DFT results

Calculations on barium zirconium phosphide (Ba5Zr2P3) (P2/m) with DFT (r2SCAN) yield a ρ of 3.84 g/cm^3, a decomposition energy ΔE_d (compound minus competing phases) of 90 meV/atom, an atomization energy per atom of 4.06 eV atom⁻¹ and a density of states at the Fermi level of 0.43 per eV per atom.